PBEsol ΔSCF on r2SCAN+rVV10 geometries run on hydroxylated monoclinic HfO2(-111), with 2.3 terminal OH, 2.3 bridging OH and 2.3 H2O per nm², C atom (in C4H10AlO; bonded to H, O and 2 C) of the adsorbed product of the step O-H* + AlMe2(OiPr) → O-AlMe(OiPr)* + CH4, coverage 0.76 per nm² (remark: its lab check passed, but had no case like this; the product may have lower forms) finished: EB(C 1s) (adsorbate-free surface E_vac = 0, calibrated to one experimental line) = 291.40 eV
r2SCAN ΔSCF on r2SCAN+rVV10 geometries run on bare alpha-Al₂O₃ (0001), C atom (in CO; bonded to O, and to Al of the surface) of the adsorbed product of the step CCTBA → CO* + C11H10Co2O5* (CCTBA dissociates at its Co-C bond), coverage 0.73 × 10¹⁴ cm⁻² (remark: its lab check passed, but had no case like this; the product may have lower forms; less sure, as electrons probably drifted into a level that the hole pulls down; functionals disagree widely) finished: EB(C 1s) (adsorbate-free surface E_vac = 0, calibrated to one experimental line) = 293.37 eV
PBEsol ΔSCF on r2SCAN+rVV10 geometries run on α-cristobalite SiO2(101) with 4.9 single silanols per nm², C atom (in C5H7CuO2; bonded to 3 H and C; one of 2 alike) of the adsorbed product of the step O-H* + Cu(acac)2 → O-Cu(acac)* + Hacac, coverage 0.61 per nm² (remark: its lab check passed, but had no case like this; the product may have lower forms) finished: EB(C 1s) (adsorbate-free surface E_vac = 0, calibrated to one experimental line) = 290.86 eV